{"compound": "TiMoN2", "space_group": "P-3m1, no. 164", "method": "PBEsol", "DOS within ~0.4 eV of EF [states/eV per atom]": 0.359}